First-principles data

Zr2Pd2InSb (zirconium palladium indium antimonide) (No. 122), at T = 300 K | r²SCAN | lattice thermal conductivity along the a axis within a single 100 nm grain 6.7 W/(m·K) | intragrain lattice thermal conductivity along b for a grain size of 100 nm 6.7 W/(m·K) | lattice contribution to the thermal conductivity along c within one grain of size 100 nm 6.1 W/(m·K)
InAlN2 (Pna21), at 600 K | r²SCAN | lattice thermal conductivity κ_L 20 W/(m·K) | isotopically pure κ_ph 20 W/(m·K) | phonon thermal conductivity for a grain size of 100 nm 7.7 W/(m·K) | lattice component of thermal diffusivity 6.8 mm²/s | constant-volume volumetric heat capacity ρc_v 2.93 MJ/(m³ K) | C_v-weighted anharmonic phonon linewidth as % of frequency 0.98
BiCaClO2 (No. 11) | r²SCAN | shortest Bi–O bond length 2.08 Å | shortest Ca–O bond length 2.30 Å | shortest Ca–Cl bond length 2.80 Å
smirnite (Bi2O5Te) | r2SCAN and r2SCAN+rVV10 (remark: signs depend on the cell's orientation) | r13^ion 2.38 pm/V | r42^ion 2.68 pm/V | r51^ion 1.15 pm/V | r33^ion 0.53 pm/V | r23^ion 0.86 pm/V